DFT results

Compound & Space group & Case & Method & Remark & b(⁹¹Zr) (axial hf coupling, A∥ = a + 2b) [MHz] \\
\hline
monoclinic ZrO2 & P2_1/c & calcium–nitrogen defect pair (Ca_Zr–N_O), charge +2, spin 1/2, on the O site with 3 Zr at a mean 2.09 Å, about C1 symmetry, nucleus: Zr with 7 O at 2.04 to 2.49 Å, 3.41 Å from the atom with the most spin & HSE & the isotropic part lacks core polarization & -1.47 \\